CrCuAu6 (space group P4/mmm)
functional: DFT-r2SCAN
mean ε2 over 800–2500 nm (interband only, no Drude term): 52